{"compound": "Zr2Cr3Fe", "space_group": "#12", "method": "r2SCAN", "formation energy [eV atom⁻¹]": 0.07}